Computed values

Crystal, Space group, Case, Functional, Remark, Result
hydroxyl-covered wurtzite-type ZnO(0001) bearing 5.6 bridge-bonded OH groups per square nanometer, -, "surface Zn atom (bonded to 5 O; 1.1 Å below the adsorbate-free surface's top heavy atom; one of 2 alike) beside intact adsorbed SiMe3(NMe2), θ = 0.92 nm⁻²", r2SCAN on r2SCAN+rVV10 geometries, the slab has an unscreened polarization field; a bond of the surface opens, "Bader charge of Zn (ground state) 1.36 e; Bader charge of Zn (with the core hole, counting its charge) 1.94 e; range of the initial-state Zn 2p3/2 shifts over the like atoms (highest less lowest) 0.09 eV"
zinc-blende ZnS, F-43m, "Ag substitutional on Zn, charge -1, atom: Zn with 4 S at 2.28 to 2.35 Å, 3.8 Å from the defect", r²SCAN, -, Bader charge of Zn (ground state) 0.94 e; change in the Bader charge of Zn (from the perfect crystal) 0.00 e